DFT results

We ran r²SCAN on Ir_Al in ordered Sc0.125Al0.875N (space group Cm) (an ordered alloy, on the 2a site with 4 N neighbours at a mean 1.91 Å) and found that its net atomic charge of Ir from Bader analysis, defect charge state +3 is 1.49 e, its net atomic charge of Ir from Bader analysis, defect charge state +2 is 1.34 e, its net atomic charge of Ir from Bader analysis, defect charge state +1 is 1.09 e, its net atomic charge of Ir from Bader analysis, defect charge state -2 is -0.01 e, its net atomic charge of Ir from Bader analysis, defect charge state -3 is -0.53 e and its net atomic charge of Ir from Bader analysis, defect charge state -4 is -1.12 e.